{"formula": "amorphous Al2O3 with 7.2 OH/nm²", "case": "reaction O-H* + RuCp2 → O-Ru(C5H5)* + CpH (RuCp2 = bis(cyclopentadienyl)ruthenium), 1.11 nm² supercell, gas pressure 10 Pa", "xc": "transition-state theory on rev-vdW-DF2//r2SCAN+rVV10", "remark": "not checked against measurements; one patch of a glass that a learned potential made; the slab has a lower form", "−kB d ln k_des/d(1/T) of the gaseous product at 250 °C [eV]": 0.85, "decadic logarithm of the rate constant for release of the gaseous product from the surface in s⁻¹ at 250 °C": 10.3}
{"formula": "amorphous Si3N4 surface with 4.3 NH2 nm⁻² and 4.3 NH nm⁻²", "case": "reaction Mo(MeCp)(CO)2(NO) → Mo(MeCp)(CO)(NO)* + CO (Mo(MeCp)(CO)2(NO) = dicarbonyl(methylcyclopentadienyl)(nitrosyl)molybdenum), 1.16 nm² supercell, gas pressure 10 Pa", "xc": "transition-state theory on optB88-vdW//r2SCAN+rVV10", "remark": "not checked against measurements; its edge-sharing tetrahedra may be unusually reactive; one patch of a glass that a learned potential made; the slab has a lower form", "−kB d ln k_des/d(1/T) of the gaseous product at 250 °C [eV]": 0.15, "decadic logarithm of the rate constant for release of the gaseous product from the surface in s⁻¹ at 250 °C": 12.3}
{"formula": "amorphous HfO2 with 6.7 OH/nm²", "case": "reaction O-H* + Ru(EtCp)2 → O-Ru(EtCp)* + EtCpH (Ru(EtCp)2 = bis(ethylcyclopentadienyl)ruthenium) at a full inhibitor layer of bis(dimethylamino)dimethylsilane (bound by SiMe2(NMe2)2 + H* → SiC4H12N* + C2H7N; 1.7 per nm²), 1.19 nm² supercell, gas pressure 10 Pa", "xc": "transition-state theory on optB88-vdW//r2SCAN+rVV10", "remark": "not checked against measurements; a surface atom is drawn up, over an unknown barrier; one patch of a glass that a learned potential made; the separated products may be too high; with estimated vibrations", "−kB d ln k_des/d(1/T) of the gaseous product at 250 °C [eV]": 0.75, "decadic logarithm of the rate constant for release of the gaseous product from the surface in s⁻¹ at 250 °C": 11.5}
{"formula": "TiN(111) surface with a full O monolayer at bulk-continuation N sites, one in three O present as O-H", "case": "reaction O-H* + HfCl4 → O-HfCl3* + HCl, 0.93 nm² supercell, gas pressure 10 Pa", "xc": "transition-state theory on optB88-vdW//r2SCAN+rVV10", "remark": "not checked against measurements; other bonds change too", "−kB d ln k_des/d(1/T) of the gaseous product at 250 °C [eV]": 0.22, "decadic logarithm of the rate constant for release of the gaseous product from the surface in s⁻¹ at 250 °C": 12.3}
{"formula": "clean Cu(111)", "case": "reaction CHO2* → H* + CO2 at a full inhibitor layer of HCOOH (bound by HCOOH → CHO2* + ½ H2; 6.7 per nm²), surface cell area 1.48 nm²", "xc": "transition-state theory on optB88-vdW//r2SCAN+rVV10", "remark": "r2SCAN+rVV10 missed its lab check on layers' densities and losses; other bonds change too", "−kB d ln k_des/d(1/T) of the gaseous product at 250 °C [eV]": 0.37, "decadic logarithm of the rate constant for release of the gaseous product from the surface in s⁻¹ at 250 °C": 11.3}
{"formula": "amorphous SiO2 with 4.1 OH per nm²", "case": "reaction [C2H3O2]* + Zr(NMe2)4 → NMe2* + [C2H3O2]Zr(NMe2)3 (Zr(NMe2)4 = tetrakis(dimethylamido)zirconium) at a full inhibitor layer of acetic acid (bound by AcOH + OH* → C2H3O2* + H2O; 3.4 per nm²), 1.45 nm² cell, gas at 10 Pa", "xc": "transition-state theory on r2SCAN+rVV10", "remark": "not checked against measurements; one patch of a glass that a learned potential made; the slab has a lower form; with estimated vibrations", "−kB d ln k_des/d(1/T) of the gaseous product at 250 °C [eV]": 0.87, "log10 of the attempt frequency for desorption of the volatile product in s⁻¹ at 250 °C": 21.1, "decadic logarithm of the rate constant for release of the gaseous product from the surface in s⁻¹ at 250 °C": 12.7}
{"formula": "hydroxylated monoclinic ZrO2(-111) facet bearing 4.5 bridging OH groups per square nanometer", "case": "reaction C4H9S* + H2 → BuSH + H* at a full inhibitor layer of butanethiol (bound by BuSH + OH* → C4H9S* + H2O; 3.0 per nm²), 1.33 nm² supercell, gas pressure 10 Pa", "xc": "transition-state theory on HSE06-D3(BJ)//r2SCAN+rVV10", "remark": "r2SCAN+rVV10 missed its lab check on layers' densities and losses; the reference surface relaxed to a lower form; the surface rearranged as it relaxed", "−kB d ln k_des/d(1/T) of the gaseous product at 250 °C [eV]": 1.20, "decadic logarithm of the rate constant for release of the gaseous product from the surface in s⁻¹ at 250 °C": 6.0}